Calculated properties

Crystal & Space group & System & Theory & Remark & Result \\
\hline
tetragonal Co2HfSi2 & #139 & (100) plane strained biaxially by +3%, remaining dimensions unchanged & DFT-PBEsol & - & average DOS within approximately ±0.2 eV of the Fermi level 0.544 states/eV per atom; directionally averaged bare plasma frequency 4.276 eV; (ρλ)_avg over directions 12.75 10⁻¹⁶ Ω m²; strain-induced change in total energy 32.41 meV per atom; half-trace of the in-plane stress tensor (compression negative) 12.43 GPa \\
YNi2Si2 & I4/mmm & -2% biaxial strain in the (110) plane & DFT (LDA) & - & average DOS within approximately ±0.2 eV of the Fermi level 0.584 states/eV per atom; strain-induced change in total energy 9.511 meV per atom; half-trace of the in-plane stress tensor (compression negative) -5.330 GPa \\
L12 TiPd3 & - & under biaxial strain of -1.5% in the (111) plane & OFR2 & doubtful: the average over energy may be far from the value at the Fermi level itself, and can even change the other way & average DOS within approximately ±0.2 eV of the Fermi level 0.466 states/eV per atom \\
orthorhombic SnTe2 & #58 & - & DFT-PBEsol & - & average DOS within approximately ±0.2 eV of the Fermi level 0.368 states/eV per atom; directionally averaged bare plasma frequency 2.587 eV; (ρλ)_avg over directions 42.83 10⁻¹⁶ Ω m² \\